Computed values

Compound, Method, Shear modulus [GPa], Young's modulus [GPa]
stannite-type Cu2HgSnTe4, r2SCAN meta-GGA, 20, 54